[DFT (r2SCAN)] BaTh₃Au₂Ge₄ (R3̄m, no. 166), (0001) face: surface energy = 0.9 J/m²
[DFT (r2SCAN)] LiAlGe (P4/nmm, no. 129), (001) face: surface energy = 0.4 J/m²
[DFT (PBE)] LaY (P4/nmm, no. 129), (110) face: surface energy = 0.8 J/m²
[r2SCAN+rVV10] AgAuO₂ (C2/m, no. 12), (100) face: surface energy = 0.4 J/m²
[r2SCAN+rVV10] LiMgPtIn (F4̄3m, no. 216), (210) face: surface energy = 1.3 J/m²
[DFT (PBE)] Nb3Rh (Pm-3n), (110) surface: surface energy = 2.6 J/m²
[DFT (r2SCAN)] CsCl-type IrGa, (110) face: surface energy = 1.2 J/m²
[DFT (r2SCAN)] LaGaSi (I41md), (110) surface: surface energy = 1.0 J/m²
[r2SCAN+rVV10] Ca2Pd3Ge (R-3m), (0001) surface, another cut: surface energy = 1.2 J/m²
[r2SCAN+rVV10] Ca₂Tl₃Bi₃ (Pmmm, no. 47), (001) face: surface energy = 0.5 J/m²
[r2SCAN+rVV10] LaYNi4 (F-43m), (111) surface, another cut, no spin: surface energy = 1.7 J/m²
[r2SCAN+rVV10] LaScSe₃ (Pnma, no. 62), (101) face: surface energy = 0.8 J/m²
[DFT (r2SCAN)] Nb₄N₅ (I4/m, no. 87), (100) face: surface energy = 1.7 J/m²
[DFT (r2SCAN)] Pb₅Sn₄Te₁₀ (R3̄m, no. 166), (0001) face: surface energy = 0.1 J/m²
[DFT (PBE)] NiHg (Pm3̄m, no. 221), (210) face, without spin polarization: surface energy = 0.8 J/m²
[DFT (r2SCAN)] AcPt2Sn2 (I4/mmm), (101) surface: surface energy = 1.0 J/m²
[r2SCAN+rVV10] Y₂CuO₂Cl₃ (P3m1, no. 156), (112̄0) face: surface energy = 0.7 J/m²
[DFT (PBE)] thallium monoselenide (Fm3̄m, no. 225), (100) face: surface energy = 0.1 J/m²
[DFT (r2SCAN)] La₃CuSiS₇ (P6₃, no. 173), (101̄2) face: surface energy = 0.7 J/m²
[r2SCAN+rVV10] LiY2Ru (Amm2), (001) surface: surface energy = 1.1 J/m²
[DFT (r2SCAN)] ZrIr₅AuAl₃ (P4/mmm, no. 123), (113) face: surface energy = 2.4 J/m²
[DFT (PBE)] BaCa₂LaSi₂ (P4/nmm, no. 129), (001) face: surface energy = 0.3 J/m²
[r2SCAN+rVV10] Hf2Hg (I4/mmm), (001) surface: surface energy = 1.8 J/m²
[DFT (PBE)] BaPt₂Ag₂ (I4/mmm, no. 139), (101) face: surface energy = 0.8 J/m²
[DFT (r2SCAN)] neodymium magnesium titanate (P2₁/m, no. 11), (111̄) face: surface energy = 1.5 J/m²
[DFT (PBE)] K₄Au₇Ge₂ (R3̄m, no. 166), (011̄5) face: surface energy = 0.4 J/m²
[DFT (r2SCAN)] SrPd₃ (Pm3̄m, no. 221), (110) face: surface energy = 0.8 J/m²
[r2SCAN+rVV10] Cs₂SnBrF₅ (I4mm, no. 107), (213) face: surface energy = 0.2 J/m²
[DFT (PBE)] CrB-type niobium monoboride, (010) face: surface energy = 3.2 J/m²
[r2SCAN+rVV10] LaCuS₂ (P2₁/c, no. 14), (111̄) face: surface energy = 0.7 J/m²
[DFT (PBE)] Pa2O5 (C2/c), (111) surface: surface energy = 0.6 J/m²
[DFT (r2SCAN)] MgPd₂Zn (Fm3̄m, no. 225), (111) face: surface energy = 1.5 J/m²